Computed values

Task: estimate the HSE06 result for neutral interstitial Zn (Zn(i)) in ZnO (Pbca) (32-atom supercell, Zn-rich conditions) (remark: doubtful: it includes the strain energy of another functional's geometry).
Answer: formation energy 3.49 eV

Q: What does PBEsol give for a neutral Ga monovacancy (VGa) (10-fold site) in YGa3Al2 (P-3m1) (36-atom cell, μi = μi(pure element)) (remark: doubtful)?
A: The formation energy is 1.64 eV.

Q: What does r²SCAN+rVV10 give for a neutral C monovacancy (VC) in PbC2N2S2 (C2/c) (28-atom cell, μi = μi(pure element))?
A: The formation energy is 1.80 eV.

Task: estimate the HSE06 result for a neutral Te monovacancy (VTe) (site 2 of 3) in Mg2Zn3S2Te3 (Cm) (30-atom cell, μi = μi(pure element)) (remark: doubtful: it includes the strain energy of another functional's geometry).
Answer: formation energy 2.69 eV

Task: estimate the PBEsol result for a neutral Au vacancy in MnAu2Al (P63/mmc) (32-atom cell, from the pure elements) (remark: doubtful).
Answer: formation energy 0.98 eV

Task: estimate the r2SCAN result for neutral antisite Al on the Mn sublattice (AlMn) in MnCoPtAl (F-43m) (32-atom cell, μi = μi(pure element)).
Answer: formation energy -0.48 eV

Task: estimate the AM05 result for a neutral C interstitial in Y4SnBi2 (I-42d) (28-atom cell, from the pure elements) (remark: doubtful: it includes the strain energy of another functional's geometry).
Answer: formation energy 1.16 eV

Q: What does HSE06 give for a neutral Pd vacancy (8-fold site) in Pd4CuAl3 (P4/mmm) (32-atom cell, from the pure elements) (remark: doubtful: it includes the strain energy of another functional's geometry)?
A: The formation energy is 2.00 eV.